Simulation summary

With GGA-PBE, we obtain for a (11-20) surface slab of ClHNa2 (~7 Å thick ({110} of the parent cubic lattice), outermost Cl replaced by F) a VBM depth below vacuum of 4.01 eV.
With GGA-PBEsol, we obtain for O8Si3Sn in C2, no. 5 a volume of 15.6 Å3/atom.
Calculations on AlN in F-43m, no. 216 with GGA-PBE yield a conduction-band effective mass of 0.37 m_0.
With r²SCAN, we obtain for a neutral S interstitial in CdZnS2 in P-4m2 (32-atom cell, from the pure elements) a ΔE_f of 1.57 eV.
Calculations on the point defect Sb_Si in LaMn2Si2 in I4/mmm, no. 139 (-1.5% equibiaxial strain parallel to (001), Sb doping level 25%) with GGA-PBE yield an electronic DOS in a window of about ±0.4 eV centered on the Fermi energy of 0.589 states/eV per atom, a spin polarization near the Fermi level of -8.22 %, a net spin magnetic moment per cell of 7.572 Bohr magnetons and a highest spin moment of any atom of 1.982 Bohr magnetons.
With PET-MAD-S 1.6 (machine-learned potential), we obtain for a vanadium-on-Ti substitution (site 3 of 3) in Al9Nb3Ti4 in P4/mmm, no. 123 (site fraction 1/8) a substitution energy of 0.73 eV.
Calculations on HfS4Sn in I41/a, no. 88 with PBE0@PBE yield a calculated energy band gap of 1.66 eV.
With revPBE, we obtain for the point defect Se_S in Li3NbS4 in P-43m, no. 215 (site fraction 1/16) a calculated maximum bandgap in the neighbourhood of the Fermi energy of 2.749 eV and a calculated electronic gap between occupied and empty levels of 2.749 eV.
Calculations on CdPb10Te12Zn in C2/m, no. 12 with r²SCAN yield a crystallographic density D_x of 7.812 g/cm³, a mean nearest-neighbor separation of 3.108 Å, a unit-cell edge length a of 15.13 Å, a unit cell dimension b of 13.63 Å, a unit-cell parameter c of 7.903 Å and a ∠(a, c) of the conventional cell of 99.53 deg.
Calculations on Sb substituting for Te (next to 2 Y) in Ba2YInTe5 in P21 (1 in 20) with rev-vdW-DF2 yield a net spin magnetic moment per cell of 1.001 Bohr magnetons and a highest spin moment of any atom of 0.224 Bohr magnetons.
With GGA-PBEsol, we obtain for a neutral Zn vacancy (site 1 of 3) in MgZnO2 in P3m1 (36-atom cell, from the pure elements) a ΔE_f of 5.68 eV.
Calculations on the (001) HfNbO4 surface in I41/a, no. 88 (5.2 Å slab) with r²SCAN yield an electronic DOS in a window of about ±0.2 eV centered on the Fermi energy of 0.749 states/eV per atom.
Calculations on Ga5In3Se8 in Cm, no. 8 with PET-OMAD-S+D3(BJ) (machine-learned potential) yield a VRH shear modulus G of 19.61 GPa, a polycrystalline Young's modulus (Hill) of 49.91 GPa and a Hill-averaged Poisson ratio of 0.273.
With GGA-PBE, we obtain for the (10-10) NW surface in P63mc, no. 186 (5.0 Å slab) (remark: doubtful: it includes the strain energy of another functional's geometry) a surface energy of 1.05 J/m^2.
Calculations on O2Zr in Pnma, no. 62 with GGA-PBEsol yield a unit-cell edge length a of 7.647 Å, a unit cell dimension b of 3.428 Å and a unit-cell parameter c of 5.398 Å.
With GGA-PBEsol, we obtain for a neutral Mo vacancy in MoCrC2 in P-3m1 (36-atom cell) an electronic DOS in a window of about ±0.4 eV centered on the Fermi energy of 0.537 states/eV per atom.